DFT results

IGZO (InGaZnO4) in P2/m, (F_{i}–F_{O}) defect complex, Ga and Zn ordered in rows, charge +2, spin 1, on the O site with 2 Ga and 2 Zn at a mean 1.99 Å, about C1 symmetry, nucleus: Zn with 5 O at 1.96 to 2.13 Å, 5.05 Å from the atom with the most spin by hybrid DFT (HSE06) (remark: the defect's images may have set the spin's place; the isotropic part lacks core polarization) -> principal component of A(⁶⁷Zn) with the smallest absolute value -12.4 MHz, middle ⁶⁷Zn A-tensor principal value (ordered by magnitude) -13.9 MHz, zinc-67 hyperfine interaction along the principal axis of strongest coupling -15.0 MHz
zincite (zinc(II) oxide), As_{Zn} defect, charge +2, spin 1/2, about C3v symmetry, nucleus: Zn with 4 O at 1.96 to 1.99 Å, 5.63 Å from the atom with the most spin, mean of 3 alike by hybrid DFT (HSE06) (remark: this charge is never the stable one; the isotropic part lacks core polarization) -> principal component of A(⁶⁷Zn) with the smallest absolute value 0.67 MHz, middle ⁶⁷Zn A-tensor principal value (ordered by magnitude) 0.68 MHz, zinc-67 hyperfine interaction along the principal axis of strongest coupling 0.86 MHz